Calculated properties

trigonal ordered Ga0.5Al0.5N [P3m1, #156]
functional: DFT (r2SCAN)
closest Al–N contact distance: 1.89 Å
closest Ga–N contact distance: 1.93 Å

orthorhombic dicobalt nitride [Pnnm, #58]
functional: DFT (r2SCAN)
closest Co–N contact distance: 1.87 Å

tetragonal CaRuO4 [I41/amd, #141]
functional: DFT (r2SCAN)
closest Ru–O contact distance: 1.77 Å
closest Ca–O contact distance: 2.37 Å

tetragonal CrTiSbO6 [P42nm, #102]
functional: r2SCAN+U
closest Ti–O contact distance: 1.93 Å
closest Sb–O contact distance: 1.98 Å
closest Cr–O contact distance: 1.99 Å